Task: estimate the r²SCAN+rVV10 result for C6H10N8O8Zn3 (P21/c).
Answer: electron mass (at 7° from [101]) 4.3 m_e, electron mass (along b) 12 m_e and electron mass (at 16° from [10−1]) 22 m_e

Q: What does r²SCAN+rVV10 give for SnMnTl2Se4 (I-42m)?
A: The electron mass (in the ab plane) is 0.41 m_e and the electron mass (along c) is 0.48 m_e.

Q: What does r²SCAN+U+rVV10 give for PaTiCl6 (C2/m)?
A: The electron mass (along [10−1]) is 1.6 m_e, the electron mass (along b) is 41 m_e and the electron mass (along [101]) is 44 m_e.

Task: estimate the r2SCAN result for Zn2Sr2O2SeS (P3m1).
Answer: electron mass (in the ab plane) 0.22 m_e and electron mass (along c) 0.55 m_e

Task: estimate the r2SCAN result for ErK3Si2O7 (P63/mcm).
Answer: electron mass (in the ab plane) 0.61 m_e and electron mass (along c) 0.51 m_e

Q: What does r²SCAN+rVV10 give for CsNH4O (P21/c)?
A: The electron mass (at 4° from c) is 0.38 m_e, the electron mass (at 4° from the normal to the bc plane) is 0.44 m_e and the electron mass (along b) is 0.45 m_e.

Task: estimate the r²SCAN+rVV10 result for CaN2Cl2 (C2/m).
Answer: electron mass (at 2° from a) 1.2 m_e, electron mass (along b) 2.1 m_e and electron mass (at 2° from the normal to the ab plane) 6.1 m_e

Q: What does r2SCAN give for CrAlIn2S6 (C2/c)?
A: The electron mass (at 6° from the normal to the ab plane) is 1.7 m_e, the electron mass (at 6° from a) is 3.0 m_e and the electron mass (along b) is 4.2 m_e.

Q: What does r²SCAN+rVV10 give for NaCsB2Br8 (P-3)?
A: The electron mass (in the ab plane) is 1.2 m_e and the electron mass (along c) is 1.4 m_e.

Task: estimate the r2SCAN result for petalite (AlLiSi4O10).
Answer: electron mass (at 5° from the normal to the bc plane) 0.55 m_e and electron mass (across that direction) 0.54 m_e

Task: estimate the r2SCAN result for BaLa2F8 (C2/m).
Answer: electron mass (at 8° from c) 10 m_e, electron mass (at 8° from the normal to the bc plane) 20 m_e and electron mass (along b) 24 m_e

Q: What does r²SCAN+rVV10 give for NpCs2Te3 (Cmcm)?
A: The electron mass (along c) is 0.056 m_e and the electron mass (along b) is 48 m_e.

Task: estimate the r2SCAN result for potassium lutetium sulfide (R-3m).
Answer: electron mass (in the ab plane) 0.47 m_e and electron mass (along c) 0.73 m_e

Q: What does r2SCAN give for tetragonal samarium orthovanadate (I41/amd)?
A: The electron mass (in the ab plane) is 1.3 m_e and the electron mass (along c) is 0.97 m_e.

Q: What does r²SCAN+rVV10 give for Bi2PdCs2 (Cmcm)?
A: The electron mass (along a) is 0.11 m_e, the electron mass (along c) is 0.73 m_e and the electron mass (along b) is 4.3 m_e.

Task: estimate the r²SCAN+U+rVV10 result for VCs2I5 (Fmm2).
Answer: electron mass (along a) 18 m_e

Task: estimate the r²SCAN+rVV10 result for C9H7IN2O (P-1).
Answer: electron mass (along a) 1.9 m_e

Task: estimate the r2SCAN result for Eu2YTaO7 (Cmcm).
Answer: electron mass (along a) 7.8 m_e, electron mass (along c) 13 m_e and electron mass (along b) 14 m_e

Task: estimate the r2SCAN result for GdLi4SbO6 (C2).
Answer: electron mass (at 10° from [10−1]) 0.67 m_e and electron mass (across that direction) 0.46 m_e

Task: estimate the r2SCAN result for LiSnO5As (C2/c).
Answer: electron mass (at 12° from the normal to the ab plane) 0.33 m_e, electron mass (at 12° from a) 0.37 m_e and electron mass (along b) 0.44 m_e

Task: estimate the r2SCAN result for Be2Li2RbF7 (P21/c).
Answer: electron mass (at 3° from a) 0.61 m_e, electron mass (along b) 0.64 m_e and electron mass (at 3° from the normal to the ab plane) 0.65 m_e

Q: What does r2SCAN give for rubidium hexafluorostannate(IV) (P-3m1)?
A: The electron mass (in the ab plane) is 0.66 m_e and the electron mass (along c) is 0.72 m_e.

Q: What does r²SCAN+rVV10 give for K6AlP3 (P21/m)?
A: The electron mass (at 8° from the normal to the bc plane) is 0.25 m_e, the electron mass (at 8° from c) is 0.30 m_e and the electron mass (along b) is 0.37 m_e.

Q: What does r²SCAN+U give for NiCdF4 (Cmmm)?
A: The electron mass (along c) is 0.48 m_e, the electron mass (along b) is 0.50 m_e and the electron mass (along a) is 0.51 m_e.

Q: What does r²SCAN+U give for Co9Cu3O16 (C222)?
A: The electron mass (along c) is 22 m_e, the electron mass (along a) is 47 m_e and the electron mass (along b) is 47 m_e.

Task: estimate the r2SCAN result for Pu3InCs2O12 (R-3m).
Answer: electron mass (in the ab plane) 2.4 m_e and electron mass (along c) 3.7 m_e

Q: What does r2SCAN give for EuCrO4(OH) (P21/c)?
A: The electron mass (at 6° from a) is 27 m_e, the electron mass (at 6° from the normal to the ab plane) is 45 m_e and the electron mass (along b) is 50 m_e.

Q: What does r2SCAN give for La3CuSiS7 (P63)?
A: The electron mass (in the ab plane) is 1.4 m_e and the electron mass (along c) is 0.71 m_e.

Task: estimate the r²SCAN+rVV10 result for Li3FrTe2 (C2/m).
Answer: electron mass (at 21° from c) 0.49 m_e, electron mass (at 13° from [101]) 0.58 m_e and electron mass (along b) 0.63 m_e

Task: estimate the r²SCAN+rVV10 result for IrBi2Se4Cl (C2/m).
Answer: electron mass (at 6° from the normal to the ab plane) 0.19 m_e, electron mass (along b) 0.41 m_e and electron mass (at 6° from a) 0.43 m_e

Task: estimate the r²SCAN+U+rVV10 result for Rb3CaMn2Br9 (P-3m1).
Answer: electron mass (in the ab plane) 0.80 m_e and electron mass (along c) 0.85 m_e

Q: What does r2SCAN give for YPdF6 (P-1)?
A: The electron mass (at 5° from c) is 7.0 m_e and the electron mass (at 5° from b) is 11 m_e.